An ultrathin sheet of tin scandium selenide (SnSc<sub>2</sub>Se<sub>4</sub>) was studied in PBE (remark: doubtful), where its EA equals 4.9 eV.

Within r²SCAN, an ultrathin sheet of HfZrSe<sub>3</sub>Te (isotropic in-plane strain of +1%) is found to have an EA of 5.0 eV.

Within optB86b-vdW, an ultrathin sheet of MnFeP<sub>2</sub>Se<sub>6</sub> (constrained to the MnFeP<sub>2</sub>S<sub>6</sub> lattice) is found to have an EA of 4.1 eV.

An ultrathin sheet of Ge<sub>2</sub>SSe (isotropic in-plane strain of +4.8%) was studied in revPBE (remark: doubtful: it relaxed to a cell whose proportions differ from the given one's by over 8%), where its EA equals 3.4 eV.

An ultrathin sheet of GeSSe (constrained to the SnSSe lattice) was studied in HSE06@PBE (remark: doubtful), where its EA equals 5.7 eV.

An ultrathin sheet of GeTe (isotropic in-plane strain of +1.5%) was studied in SCAN, where its EA equals 3.5 eV.

Within PBEsol, an ultrathin sheet of gallium telluride (GaTe) (constrained to the GaSe lattice) is found to have an EA of 3.7 eV.

Within r²SCAN, an ultrathin sheet of cadmium oxide (CdO) (remark: doubtful) is found to have an EA of 3.9 eV.

Within PBEsol, an ultrathin sheet of Mo<sub>3</sub>SSe<sub>3</sub>Te<sub>2</sub> (remark: doubtful) is found to have an EA of 3.8 eV.

Within LDA, an ultrathin sheet of Sb<sub>2</sub>SeTe<sub>2</sub> (remark: doubtful) is found to have an EA of 4.8 eV.

An ultrathin sheet of Ga<sub>2</sub>SeS (isotropic in-plane strain of +4.5%) was studied in MS2 (remark: doubtful), where its EA equals 4.2 eV.

A sheet of InSe (+3% biaxial strain in its plane) was studied in PBE+D3(BJ), where its EA equals 4.7 eV.

An ultrathin sheet of tungsten sulfide (WS<sub>2</sub>) (isotropic in-plane strain of -2%) was studied in revPBE, where its EA equals 3.6 eV.

An ultrathin sheet of thallium gallium telluride (TlGaTe<sub>2</sub>) (uniaxial strain of -1.5% in the sheet plane, transverse to the shortest primitive vector) was studied in PBE (remark: doubtful), where its EA equals 4.0 eV.

Within RPBE, a sheet of WMoTe4 (+0.5% biaxial strain in its plane) is found to have an EA of 3.6 eV.

An ultrathin sheet of HfSnSeS<sub>3</sub> (uniaxial strain of +1.6% in the sheet plane, transverse to the shortest primitive vector) was studied in revPBE, where its EA equals 6.1 eV.

An ultrathin sheet of tin magnesium oxide (SnMgO<sub>2</sub>) was studied in PBE (remark: doubtful), where its EA equals 1.3 eV.

An ultrathin sheet of ZrSSe was studied in PBE, where its EA equals 5.1 eV.

Within PBEsol, an ultrathin sheet of VReSe<sub>2</sub>S<sub>2</sub> (uniaxial strain of -1% in the sheet plane, transverse to the shortest primitive vector) (remark: doubtful) is found to have an EA of 4.3 eV.

Within PBEsol, an ultrathin sheet of W<sub>2</sub>MoS<sub>4</sub>Se<sub>2</sub> (remark: doubtful) is found to have an EA of 4.1 eV.

An ultrathin sheet of In<sub>6</sub>Se<sub>5</sub>S (isotropic in-plane strain of +1%) was studied in PBE0@PBE (remark: doubtful), where its EA equals 4.0 eV.

Within PBE+D3(BJ), an ultrathin sheet of cadmium mercury bromide (CdHgBr<sub>4</sub>) (uniaxially strained in-plane by +3.2%, normal to a shortest lattice vector, remaining dimensions unchanged) is found to have an EA of 5.0 eV.

A sheet of SnSe (on the lattice of GeSe) was studied in HSE06, where its EA equals 2.9 eV.

An ultrathin sheet of In<sub>2</sub>GaSb<sub>3</sub>S<sub>9</sub> was studied in r²SCAN (remark: doubtful), where its EA equals 4.6 eV.